Crystal & Space group & Case & Method & Remark & Result \\
\hline
(110)-oriented tetragonal Ga$_{4}$InIr$_{5}$ surface & No. 123 & 8.5 Å thick layer & GGA-PBEsol & - & E$_{vac}$ − E$_{F}$ 5.0 eV \\
orthorhombic IrV$_{2}$WO$_{8}$ & No. 44 & - & r²SCAN & doubtful; without LO-TO splitting & highest optical phonon frequency at Γ 816 1/cm \\
RhCo3Al4 & P4/mmm & neutral H interstitial, 32-atom cell & SOGGA11 & doubtful & density of states within about 0.4 eV of the Fermi energy 0.470 states/eV per atom; total spin magnetic moment of the cell 0.025 μ_B \\
CoPd2Ni4 & R3m & (11-20) surface, 6.4 Å film & r²SCAN & - & total magnetic moment per atom 0.9 μB/atom \\
trigonal Al$_{3}$Ga$_{3}$AsSb$_{5}$ & No. 156 & - & HSE & - & calculated widest DOS gap near the Fermi level E$_{F}$ 0.884 eV; calculated HOMO-LUMO energy gap ΔE$_{HL}$ 0.884 eV \\
hexagonal MoNb$_{2}$Ta$_{2}$P$_{5}$ & No. 187 & neutral native tantalum interstitial, simulation box of 30 atoms & r²SCAN & - & maximum atomic displacement in the host lattice 2.171 angstrom \\
Ga$_{3}$ZnY & - & film, in (100) orientation,, ~8 Å thick & r²SCAN & doubtful & density of states within about 0.2 eV of the Fermi energy 0.275 states/eV per atom \\
tetragonal Pt$_{12}$CrTi$_{3}$ & No. 123 & - & rMS-RPBEl & - & density of states within about 0.4 eV of the Fermi energy 0.571 states/eV per atom; spin polarization ratio near the Fermi energy 32.64 %; largest local magnetic moment (spin contribution) 3.318 μ_B \\
WMo3S6Te2 & P-6m2 & neutral S vacancy (site 1 of 3), 36-atom cell, from the pure elements & MACE-MPA-0 (machine-learned potential) & doubtful: it includes the strain energy of another functional's geometry & energy of formation 2.5 eV \\
hexagonal InHf$_{4}$C$_{2}$As & No. 187 & - & GGA-PBEsol & - & formation energy -0.9 eV/atom \\
trigonal InAgP$_{2}$Se$_{6}$ & No. 163 & 2D sheet, 4-layer slab & r²SCAN+D3(BJ) & - & CBM depth below vacuum 4.6 eV \\
tetragonal MgGeAs$_{2}$ & No. 122 & gold-on-magnesium substitution, substituted fraction x = 1/8 & GGA-PBEsol & - & substitutional energy 1.5 eV \\
alpha-TiCl$_{3}$ & No. 148 & 2D sheet, layer number N = 1 & r²SCAN+D3(BJ) & doubtful: the cells may be in different spin or electronic states, so their differences needn't come from the stated change & average nearest-neighbor distance 2.419 angstrom; unit cell dimension a 6.109 angstrom \\
tetragonal AlGa$_{4}$Fe & No. 140 & indium-on-aluminum substitution, substituted fraction x = 1/4 & PBEsol+DMFT & - & largest persistent d-electron local moment in the paramagnet 0.597 μ_B; largest unscreened (instantaneous) d-shell local moment 1.772 μ_B \\
triclinic PtTeSe$_{4}$ & No. 2 & - & r²SCAN+D3(BJ) & - & minimum optical phonon frequency ω$_{min}$ at the Γ point (imaginary modes negative) 70.20 1/cm \\
orthorhombic Ni$_{3}$Cu$_{3}$Sc$_{5}$Mg & No. 44 & - & r²SCAN & - & density of states within about 0.4 eV of the Fermi energy 0.625 states/eV per atom; formation energy referenced to the Immm phases of MgSc$_{5}$Cu$_{6}$ and MgSc$_{5}$Ni$_{6}$ 1.050 meV/atom \\
CuI2Cl & P21/m & - & r²SCAN & - & mean nearest-neighbour (NN) distance of chlorine for a coordination number of 2 2.360 angstrom \\
monoclinic GeSi$_{4}$C$_{2}$ & No. 8 & neutral silicon vacancy (site 4 of 8), 42-site supercell, all Δμ = 0 relative to the elemental phases & r²SCAN & - & energy of formation -0.1 eV \\
tetragonal CaSiN$_{2}$ & No. 122 & antimony-on-silicon substitution, substituted fraction x = 1/16 & DFT-LDA & doubtful: it includes the strain energy of another functional's geometry & substitutional energy 6.7 eV \\
trigonal AlAgCo$_{2}$ & No. 156 & - & GGA-PBEsol & - & total magnetic moment per atom 0.8 μB/atom \\
Cd$_{2}$Pr & - & film, in (10$\bar{1}$0) orientation,, ~9 Å thick & HSE & - & calculated energy band gap 0.0 eV \\
trigonal Sn$_{2}$Al$_{3}$CoLa$_{3}$ & No. 157 & - & r²SCAN & doubtful: the average over energy may be far from the value at the Fermi level itself, and can even change the other way & density of states within about 0.4 eV of the Fermi energy 0.494 states/eV per atom \\
tetragonal Ir$_{12}$Hf$_{3}$Sc & No. 123 & neutral hydrogen interstitial defect, simulation box of 32 atoms & vdW-DF2 & - & density of states within about 0.4 eV of the Fermi energy 0.761 states/eV per atom \\
Sn5Ge8Si & Imm2 & Al substituting for Ge (site 6 of 8), 1 in 16 & SG4 & - & density of states within about 0.4 eV of the Fermi energy 0.141 states/eV per atom \\
monoclinic Ta$_{2}$FeS$_{6}$ & No. 8 & - & PET-OMat-S+D3(BJ) (machine-learned potential) & - & shear modulus (VRH average) 34.28 GPa; Young's modulus E in the Hill approximation 86.35 GPa; Poisson's ratio (Hill) 0.260 \\
WMnNi2 & I4/mmm & (100) surface, 7.1 Å film & r²SCAN & - & calculated energy band gap 0.0 eV \\
(001)-oriented tetragonal PtLa$_{2}$N$_{2}$ surface & No. 139 & 12.6 Å thick layer & HSE & doubtful: it includes the strain energy of another functional's geometry & E$_{surf}$ 1.4 J/m2 \\
tetragonal Sn$_{4}$Cu$_{3}$AgCa$_{2}$ & No. 115 & neutral copper-on-tin antisite (site 1 of 3), simulation box of 30 atoms & GGA-PBEsol & - & density of states within about 0.4 eV of the Fermi energy 0.410 states/eV per atom \\
cubic InCuPdRh & No. 216 & - & TASK & - & density of states within about 0.4 eV of the Fermi energy 0.267 states/eV per atom \\
monoclinic NbAlO$_{4}$ & - & - & r²SCAN & doubtful & reciprocal of the direction-averaged inverse hole effective mass 2.931 m_0 \\
orthorhombic GaIn$_{3}$As$_{3}$Sb & No. 25 & germanium-on-arsenic substitution (next to 2 Ga and 2 In), substituted fraction x = 1/12 & BEEF-vdW & doubtful & substitutional energy 0.9 eV \\
InAl3N2P2 & P3m1 & (11-20) surface, 3.5 Å film & HSE & - & calculated min. direct gap 2.633 eV \\